Calculated properties

HSE gives Cr_i in Al7 B1 N8 [Cm, No. 8] (an ordered alloy, with the pure elements as reservoirs) (remark: a lower state may be missing; a hybrid suits this metal reservoir poorly; not checked against measurements) a formation energy with Fermi level at valence band top (charge -3) of 15.90 eV. r²SCAN on r²SCAN+rVV10 geometries predicts that a C atom (in C5H7O2; bonded to O and 2 C; one of 2 alike) of reacted acetylacetone (enol) (split into C5H7O2 (on Zn) and H (on O)) on wurtzite ZnO(10-10) fluorinated to 11.9 F/nm² (coverage 0.75 per nm²) (remark: the surface is metastable, as it has a lower form; other products may be lower) has a Bader charge of C (ground state) of 0.71 e, a Bader charge of C (with the core hole, counting its charge) of -0.42 e, an adsorbate's gain of Bader electrons with the core hole (which overstates the charge transfer) of 0.24 and a range of the initial-state C 1s shifts over the like atoms (highest less lowest) of 0.14 eV. G0W0@ωB97X-D3(BJ)//ωB97X-D3(BJ) predicts that gaseous InMe3(NMe3) (name: trimethyl(trimethylamine)indium) (remark: not checked against measurements) has a binding energy of occupied level 2 (counted from the highest, with levels of like energy grouped) of 9.9 eV, a binding energy of occupied level 3 (counted from the highest, with levels of like energy grouped) of 12.4 eV, a binding energy of occupied level 4 (counted from the highest, with levels of like energy grouped) of 13.0 eV, a binding energy of occupied level 5 (counted from the highest, with levels of like energy grouped) of 13.1 eV, a binding energy of occupied level 6 (counted from the highest, with levels of like energy grouped) of 13.7 eV and a binding energy of occupied level 7 (counted from the highest, with levels of like energy grouped) of 14.0 eV. HSE06 on r²SCAN geometries gives a Zn atom (neighbours O at 1.88, 1.93 and 1.94 Å; nearest metal Ga at 2.84 Å; 2.52 Å from the defect) at an O vacancy (charge +1; the missing O was bonded to 2 Ga and 1 Zn; nearest metals Ga at 1.9 Å, Zn at 2.5 Å, Zn at 2.9 Å, Ga at 3.2 Å and Ga at 3.5 Å) in amorphous Ga-Zn-O with Ga:Zn = 2:1 (remark: a learned potential made the glass; this form is never the stable one in HSE06) a net s spin on the atom (in its PAW sphere) of 0.007 electrons, a net p spin on the atom (in its PAW sphere) of 0.007 electrons and a net d spin on the atom (in its PAW sphere) of 0.008 electrons. GGA-PBEsol gives the band of the O-H stretch of weakly hydrogen-bonded OH bonded to Si (one mode per cell) at the reacting site before the step O-SiMe3* + SiH2Cl2 → O-SiH2Cl* + SiMe3Cl (earlier: SiMe3(NMe2) binds at O-H and loses NMe2 as HNMe2) on α-cristobalite SiO2(101) with 4.9 single silanols per nm² (1.6 nm² cell) (remark: such values missed their lab check in r2SCAN+rVV10) a harmonic wavenumber of 3491 cm-1. r²SCAN predicts that the Vac_N–Ti_Si pair in β-trisilicon tetranitride [P63/m, No. 176] (on the N site with 3 Si neighbours at a mean 1.73 Å, net spin 0 μB at charge +1 and 1 μB at charge 0) (remark: such energies were too low in their lab check) has a vertical emission energy if radiative (electron capture at charge +1) of 2.91 eV, a vertical photoionization energy (electron release from charge 0) of 4.41 eV, a vertical emission energy if radiative (hole capture at charge 0) of 0.58 eV and a vertical photoionization energy (hole release from charge +1) of 2.08 eV. r²SCAN+rVV10 gives zinc blende GaN co-doped with 12.5% Zn and 12.5% Sn on the cation sites (stress-free, one quasi-random Ga36Zn6Sn6N48 cell) a mean Bader charge of Ga of 1.65 e, a mean Bader charge of Sn of 2.01 e, a mean Bader charge of Zn of 1.10 e and a mean Bader charge of N of -1.63 e. r²SCAN predicts that a regular Ga atom (as a self-trapping site) near the interface of amorphous Al2O3 on amorphous InGa3Zn2O8 (1.1 Å into the amorphous InGa3Zn2O8 from interface 1, at a site bonded to 4 O) (remark: one site in one model; shallow levels aren't counted) has a stable charge across the gap of amorphous InGa3Zn2O8 of 0.00 e. DD-r²SCAN gives the complex formed by vanadium substituting for Si and B substituting for Si in 4H-carborundum [P63mc, No. 186] (in its lowest form at each charge) (remark: the pair may not be bound; not checked against measurements) a relaxation volume (charge -2, Fermi level at the valence band top) of 0.4 Å³, a relaxation volume (charge -2, Fermi level at the conduction band bottom) of -0.6 Å³, a slope of the formation energy with tensile biaxial strain in the (001) plane (charge -2, Fermi level at the valence band top) of 22 meV/%, a slope of the formation energy with tensile strain under uniaxial stress along [100] (charge -2, Fermi level at the valence band top, minimum over orientations) of 8 meV/% and a slope of the formation energy with tensile strain under uniaxial stress along [100] (charge -2, Fermi level at the valence band top, maximum over orientations) of 10 meV/%. r²SCAN gives Ta self-diffusion along the Σ3 (112)[1-10] symmetric tilt grain boundary in bcc Ta (remark: this method missed its lab check) an activation energy including any defect formation (along [1-10]) of 3.50 eV, an activation energy including any defect formation (along [11-1]) of 3.17 eV and an activation energy in the easiest direction minus the bulk's of -0.72 eV. r²SCAN gives a Ga atom (with a share of the trapped electrons; neighbours O at 1.88, 1.90 and 1.94 Å; nearest metal Ga at 2.37 Å; 1.02 Å from the defect) at an O vacancy with one H 3.0 Å away (charge -1; as H on metal; the missing O was bonded to 3 Ga; the metals nearest to the vacant site are Ga at 1.0 Å, Ga at 1.8 Å, Ga at 2.5 Å, Ga at 3.0 Å and Ga at 3.2 Å) in non-crystalline Ga2O3 (remark: a learned potential made the glass; metals trap two of the electrons; includes a lasting rearrangement of the glass) a gain of s electrons in the atom's sphere (relative to the same atom without the defect) of 0.14. PW6B95-D3(BJ)//ωB97X-D3(BJ) gives the pre-reaction complex for the gas-phase abstraction reaction MoBr4 + SiCl3 → MoBr3 + SiBrCl3 (quartet) (remark: not checked against measurements) an enthalpy at 298 K relative to the separated reactants of -61.4 kJ/mol.